{"compound": "clean Mo(110) surface", "system": "recoil ejection of Mo from the surface, 8.041 eV of kinetic energy imparted along the outward normal to the outermost Mo, bound to the surface by 10 Mo–Mo bonds, 0.84 nm² supercell at 0 K, one MD run", "method": "r²SCAN molecular dynamics", "atomic-sphere magnetic moment of the Mo at t = 138.38 fs [μB]": 4.45, "atomic-sphere magnetic moment of the Mo at t = 174.38 fs [μB]": 4.52, "atomic-sphere magnetic moment of the Mo at t = 216.38 fs [μB]": 4.55}